DFT results

formula	space group	method	remark	formation energy from the elements [eV atom⁻¹]	experiment
Al₂PSb	#115	DFT-PBEsol	-	-0.3	-
RbB₂C₆	#38	DFT-r2SCAN	doubtful: it includes the strain energy of another functional's geometry	-0.1	-
SnGe3Se4	C2/m	PET-MAD-S 1.6 (machine-learned potential)	-	-0.2	-
Hf₂VNb₃N₆	#156	AM05	doubtful: it includes the strain energy of another functional's geometry	-1.3	-
TiGeO₄	#216	DFT-PBE	-	-2.3	-
Ir₇Ge₂Si₂	#156	AM05	doubtful: it includes the strain energy of another functional's geometry	-0.1	-
Ti₄Se₃Te₅	#156	DFT (LDA)	doubtful: it includes the strain energy of another functional's geometry	-0.7	-
ZrSe₂	#225	PBE+D3(BJ)	-	-1.0	-
MoO₃	#63	DFT (LDA)	-	-2.1	MoO3 (Pnma): formation enthalpy -755.3 kJ/mol (298 K)
HfTi₂NiSi₄	#6	PET-OMat-S (machine-learned potential)	-	-0.6	-
InBNSb	#156	DFT-r2SCAN	-	0.1	-
Zr₂Sn₃Se₁₀	#12	DFT (LDA)	doubtful: it includes the strain energy of another functional's geometry	-0.7	-